{"compound": "lead silicide (Pb3Si5)", "space_group": "Pmm2, #25", "method": "PBEsol", "ΔHf [eV/atom]": 0.33}
{"compound": "W3Cu intermetallic", "space_group": "Immm, #71", "method": "MS-PBEl", "remark": "doubtful: it includes the strain energy of another functional's geometry", "ΔHf [eV/atom]": 0.35}
{"compound": "Pb5S3Se2", "space_group": "R-3m", "method": "HSE06", "ΔHf [eV/atom]": -0.58}
{"compound": "Hf2TiRuN4", "space_group": "P2/m", "method": "MACE-MPA-0 (machine-learned potential)", "ΔHf [eV/atom]": -1.22}
{"compound": "LaPtZn", "space_group": "P63/mmc", "method": "HSE06", "ΔHf [eV/atom]": -0.96}
{"compound": "Y3Lu3Ru4In2 intermetallic", "space_group": "I4/mmm, #139", "method": "SOGGA", "ΔHf [eV/atom]": -0.40}
{"compound": "MgIn2SeS2Te", "space_group": "P1, #1", "method": "SevenNet-0 (machine-learned potential)", "ΔHf [eV/atom]": -0.72}
{"compound": "Rb3SbF6", "space_group": "R3, #146", "method": "PBEsol+D3", "ΔHf [eV/atom]": -2.80}
{"compound": "Zr2PtS2Se4", "space_group": "P3m1, #156", "method": "r2SCAN+rVV10", "ΔHf [eV/atom]": -1.25}
{"compound": "yttrium lutetium oxide (YLu3O8)", "space_group": "Cm, #8", "method": "PBEsol", "ΔHf [eV/atom]": -3.02}
{"compound": "Ti2ZnGa intermetallic", "space_group": "P4/mmm, #123", "method": "HSE06", "ΔHf [eV/atom]": -0.35}
{"compound": "Ba4AsBiO", "space_group": "I4mm, #107", "method": "r²SCAN", "ΔHf [eV/atom]": -1.75}
{"compound": "rhenium boride (ReB3)", "space_group": "R-3m, #166", "method": "r²SCAN", "ΔHf [eV/atom]": -0.12}
{"compound": "HfPtCuIn intermetallic", "space_group": "F-43m, #216", "method": "PBEsol", "ΔHf [eV/atom]": -0.58}
{"compound": "AlGa3As2Sb2", "space_group": "C2", "method": "r²SCAN", "ΔHf [eV/atom]": -0.35}
{"compound": "Al7As2Sb5", "space_group": "R3m, #160", "method": "MACE-MPA-0+D3(BJ) (machine-learned potential)", "ΔHf [eV/atom]": -0.15}